Within ωB97M-V//ωB97X-D3(BJ) (ωB97X-V for some structures), gas-phase ligand exchange between Co(CH2CHCH2)(CO)3 and SiCl4 to form CoCl(CO)3 and SiCl3CH2CHCH2 (remark: not checked against measurements) is found to have a transition-state enthalpy at 298 K (relative to the separated reactants, singlet path, step 2 of 2) of 159.4 kJ/mol. Within rev-vdW-DF2, the reaction Al(CH3)3* → Al(CH3)2* + CH3* on Al-terminated RuAl(100) precovered with 1.9 tmm per nm² (1.07 nm² cell, tmm: trimethylenemethane) (remark: this method missed its lab check on clean surfaces' barriers) is found to have a reverse activation barrier from the separately adsorbed products of 0.77 eV.